First-principles data

[rVV10] Sn3PtS5Te3 (space group Cm), neutral Sn vacancy (site 3 of 3), 24-atom cell, from the pure elements: formation enthalpy = 1.42 eV
[DFT-PBEsol] Na16Ba6N (space group Im-3m), neutral Ba-on-Na antisite (8-fold site), 46-atom cell, from the pure elements: formation enthalpy = 0.34 eV